monoclinic SnB$_{2}$S$_{4}$ (100) surface [P2$_{1}$/c, No. 14], S termination above Sn, from the bulk band edges; HSE06; E$_{vac}$ − E$_{CBM}$: 3.62 eV